Calculated properties

gaseous Si(SiMe3)F3⁺, doublet, cation of: trifluoro(trimethylsilyl)silane by ωB97X-D3(BJ) => silicon–silicon distance 2.607 angstrom, silicon–fluorine distance (centre to ligand) 1.558 angstrom, F-Si-F angle (at the central atom) 114 degrees, F-Si-Si angle (at the central atom) 105 degrees
third transition state in the aqueous cleavage of the Si-Si bond of SiH2(SiH3)-SiH3 (a cluster model of silicon) by NH2O⁻, 3 further explicit waters, etchant at 1 mol/L, associative path; at this point: H transfer by B3LYP-D4/C-PCM => interatomic distance r(Si-Si) for the bond to the departing group 4.447 angstrom, imaginary-mode frequency νi (magnitude) 1339 cm-1